[HSE06] Ge2 Mo1 Si6 W3 [C2/m, No. 12], aluminum on the silicon site (Al_Si) (next to 3 Mo, 5 Si and 2 W), 1 in every 18 substituted (remark: doubtful: it includes the strain energy of another functional's geometry): ΔE_sub = 0.04 eV
[WC] CaMg6Y [P4/mmm], Zn substituting for Mg (site 1 of 2), 1 in 24 (remark: doubtful: it includes the strain energy of another functional's geometry): ΔE_sub = 0.13 eV
[r2SCAN+rVV10] Ga1 Ge3 Ni4 Sc2 [P-4m2, No. 115], cadmium on the gallium site (Cd_Ga), 1 in every 4 substituted: ΔE_sub = 1.50 eV
[r2SCAN+rVV10] Sb4 Te7 Y1 [P-3m1, No. 164], lead on the antimony site (Pb_Sb) (3-fold site), 1 in every 12 substituted (remark: doubtful: it includes the strain energy of another functional's geometry): ΔE_sub = -1.59 eV
[HSE06] Al4NP3 [Amm2], Ga substituting for Al (next to 4 P), 1 in 24: ΔE_sub = 0.43 eV
[PBEsol] tetragonal VIr, tungsten on the vanadium site (W_V), 1 in every 16 substituted: ΔE_sub = 0.48 eV
[WC] chalcopyrite ZnGeAs2 [I-42d], Na substituting for Zn, 1 in 8 (remark: doubtful: it includes the strain energy of another functional's geometry): ΔE_sub = 1.23 eV
[SevenNet-0 (machine-learned potential)] Au3Ag7In2 [P2/m], Sn substituting for In, 1 in 4: ΔE_sub = 0.01 eV
[PBEsol] As1 Be2 P3 Sn2 [C2, No. 5], indium on the tin site (In_Sn), 1 in every 8 substituted: ΔE_sub = 0.38 eV
[r2SCAN] Cu2 Rb2 S4 Ti1 [P4_2/mcm, No. 132], mercury on the copper site (Hg_Cu), 1 in every 8 substituted: ΔE_sub = 2.09 eV
[PBEsol] CsCl-type NiAl, manganese on the nickel site (Mn_Ni), 1 in every 16 substituted: ΔE_sub = 1.04 eV
[r2SCAN] Ge1 La4 Te3 [Cmmm, No. 65], aluminum on the germanium site (Al_Ge), 1 in every 4 substituted: ΔE_sub = 1.96 eV
[PBEsol] tetragonal Pt3Al [P4/mbm, No. 127], copper on the platinum site (Cu_Pt) (site 2 of 3), 1 in every 24 substituted: ΔE_sub = 0.23 eV
[PBEsol] C6 Nb1 Ta2 W3 [Cm, No. 8], hafnium on the tungsten site (Hf_W) (site 2 of 3), 1 in every 6 substituted: ΔE_sub = 0.42 eV
[r2SCAN] davemaoite (CaSiO3) [Pm-3m, No. 221], ruthenium on the silicon site (Ru_Si), 1 in every 7 substituted: ΔE_sub = 6.52 eV
[optB88-vdW] Ca1 Cu6 Mg6 [C2/m, No. 12], iron on the copper site (Fe_Cu) (site 2 of 2), 1 in every 12 substituted (remark: doubtful: it includes the strain energy of another functional's geometry): ΔE_sub = 0.87 eV
[vdW-DF3-opt2] Zr2Si [I4/mcm], Mg substituting for Zr, 1 in 16 (remark: doubtful: it includes the strain energy of another functional's geometry): ΔE_sub = 1.71 eV
[PBEsol] pyrochlore In2Ge2O7, nickel on the indium site (Ni_In), 1 in every 8 substituted: ΔE_sub = 3.77 eV
[HSE06] Au1 In1 Ni2 Sb1 [P3m1, No. 156], bismuth on the antimony site (Bi_Sb), 1 in every 6 substituted: ΔE_sub = 0.79 eV
[vdW-DF3-opt2] Ta1 Te4 [C2/c, No. 15], silver on the tantalum site (Ag_Ta), 1 in every 6 substituted (remark: doubtful: it includes the strain energy of another functional's geometry): ΔE_sub = 2.73 eV
[r2SCAN+SOC] Rh1 Zn7 [Fm-3m, No. 225], platinum on the rhodium site (Pt_Rh), 1 in every 4 substituted: ΔE_sub = -0.01 eV
[PET-MAD-S 1.6 (machine-learned potential)] Ba6 Mg7 [R-3m, No. 166], indium on the magnesium site (In_Mg) (3-fold site), 1 in every 14 substituted: ΔE_sub = -0.86 eV
[PET-OMAD-S (machine-learned potential)] Au3Cu [Pm-3m], Sn substituting for Au, 1 in 24: ΔE_sub = 0.04 eV
[PBEsol] hexagonal InGaO3 [P63/mmc], As substituting for Ga, 1 in 6: ΔE_sub = 3.13 eV